[LDA] cubic VGe (P2_13): formation energy from the elements = -0.3 eV/atom
[PBEsol] hexagonal La3RhIn3Sn2 (P-62m): formation energy from the elements = -0.7 eV/atom
[PET-MAD-S 1.6 (machine-learned potential)] tetragonal Ru4PdGa5 (P4/mmm): formation energy from the elements = -0.4 eV/atom
[LDA] monoclinic Ag2I4BrCl (Pm) (remark: doubtful: it includes the strain energy of another functional's geometry): formation energy from the elements = -0.5 eV/atom
[r2SCAN] tetragonal EuAg2GeSi (I4mm): formation energy from the elements = -0.4 eV/atom
[PBEsol] cubic CuAl (Pm-3m): formation energy from the elements = -0.2 eV/atom; vs experiment: CuAl (C2/m): formation enthalpy -9.5 kcal/mol (298 K)
[PBEsol] rhombohedral SrCoNi3O8 (R-3m): formation energy from the elements = -1.3 eV/atom
[WC] Al7Bi3As2Sb2 (R3m) (remark: doubtful: it includes the strain energy of another functional's geometry): formation energy from the elements = -0.1 eV/atom